Calculated properties

| crystal | space group | functional | result |
|---|---|---|---|
| MoPt3 | P63/mmc | r2SCAN+rVV10 | computed electronic band gap 0.00 eV |
| HfTi2CN | Imm2 | PBEsol | cell volume per atom 12.5 A^3/atom |